{"formula": "GaIrO4", "sg": "I41md, no. 109", "xc": "SevenNet-l3i5 (machine-learned potential)", "lowest optical phonon at the zone centre (negative if imaginary) [cm⁻¹]": 124.2}
{"formula": "Sr2PbO4", "sg": "P21/m", "xc": "hybrid DFT (HSE06)", "lowest optical phonon at the zone centre (negative if imaginary) [cm⁻¹]": -75.13}
{"formula": "2H-TaSe2", "case": "+1.6% uniaxial strain along [1-100], other dimensions held", "xc": "rev-vdW-DF2", "lowest optical phonon at the zone centre (negative if imaginary) [cm⁻¹]": 14.33}
{"formula": "half-Heusler SnAuMg", "sg": "F-43m, no. 216", "xc": "DFT (r2SCAN)", "lowest optical phonon at the zone centre (negative if imaginary) [cm⁻¹]": 131.2}
{"formula": "Ni3Sr2", "sg": "Immm, no. 71", "xc": "PET-OMat-S (machine-learned potential)", "lowest optical phonon at the zone centre (negative if imaginary) [cm⁻¹]": 90.98}
{"formula": "PtCaSiN", "sg": "P4/nmm, no. 129", "xc": "PET-OMAD-S (machine-learned potential)", "lowest optical phonon at the zone centre (negative if imaginary) [cm⁻¹]": 89.82}
{"formula": "RhPt3", "sg": "Pm-3m", "xc": "hybrid DFT (HSE06)", "lowest optical phonon at the zone centre (negative if imaginary) [cm⁻¹]": 133.6}
{"formula": "Pt3Au2Cu", "sg": "P-3m1", "xc": "DFT-PBEsol", "lowest optical phonon at the zone centre (negative if imaginary) [cm⁻¹]": 30.56}
{"formula": "ZnIrCu2", "sg": "P4/mmm, no. 123", "xc": "hybrid DFT (HSE06)", "lowest optical phonon at the zone centre (negative if imaginary) [cm⁻¹]": 139.9}
{"formula": "Co2PtAl3", "sg": "P4/mmm", "xc": "hybrid DFT (HSE06)", "lowest optical phonon at the zone centre (negative if imaginary) [cm⁻¹]": 76.86}
{"formula": "B2 RuAl", "sg": "Pm-3m", "case": "-4.5% uniaxial strain along [111], other dimensions held", "xc": "hybrid DFT (HSE06)", "lowest optical phonon at the zone centre (negative if imaginary) [cm⁻¹]": 322.5}
{"formula": "CrB-type YGe", "sg": "Cmcm", "case": "-3.6% uniaxial strain along [100], other dimensions held", "xc": "PET-OMat-S (machine-learned potential)", "lowest optical phonon at the zone centre (negative if imaginary) [cm⁻¹]": 102.4}